HSE06 predicts that GeAs<sub>4</sub>Te<sub>7</sub> in #164 has a calculated band gap of 0.4 eV. HSE06 gives cubic BaF<sub>2</sub> in #225 a calculated band gap of 8.8 eV. Experimentally, it has a band gap of 10.6 eV. HSE06 predicts that Bi<sub>2</sub>Sn<sub>3</sub>Te<sub>6</sub> in #166 has a calculated band gap of 0.6 eV. HSE06 gives O3-NaScO<sub>2</sub> a calculated band gap of 5.8 eV. DD-r2SCANH with spin-orbit coupling predicts that Na<sub>2</sub>ZrTe<sub>3</sub> in #12 has a calculated band gap of 1.3 eV. HSE06 gives ZnGeTeO<sub>6</sub> in #102 a calculated band gap of 2.8 eV. r²SCAN predicts that TiReSi in #189 has a calculated band gap of 0.0 eV. HSE06 predicts that Y<sub>11</sub>FeAl<sub>20</sub>O<sub>48</sub> in #22 has a calculated band gap of 3.6 eV. r²SCAN predicts that LaSbS<sub>3</sub> in #19 has a calculated band gap of 1.7 eV. HSE06 predicts that Pb<sub>3</sub>ZrTi<sub>2</sub>O<sub>9</sub> in #25 has a calculated band gap of 3.5 eV. evGW0 predicts that PbCd<sub>24</sub>Be<sub>7</sub>O<sub>32</sub> in #8 has a calculated band gap of 1.3 eV. HSE06 predicts that In31CrTe16S32 in Cm has a calculated band gap of 1.7 eV.